Computed values

compound & symmetry & case & method & result \\
\hline
tetragonal PtGeSeTe & P4/mmm, tetragonal & - & WC & calculated band gap 0.00 eV \\
orthorhombic In6GaPAs6 & Imm2, orthorhombic & - & PBE & lattice constant a 4.311 Å; lattice constant b 4.311 Å; lattice constant c 42.64 Å; density 5.193 g/cm³; mean distance to the nearest neighbour 2.626 Å; shortest distance from As to its first shell of neighbours 2.544 Å \\
Fe4STe3 & I4mm & at 3 GPa & PBE+D3(BJ) & magnetic moment 0.91 μB/atom \\
PtNi2GeSi2 & Pmm2 & at 4 GPa & PBEsol & lattice constant a 3.243 Å; lattice constant b 3.244 Å; lattice constant c 14.42 Å; density 9.658 g/cm³; mean distance to the nearest neighbour 2.307 Å \\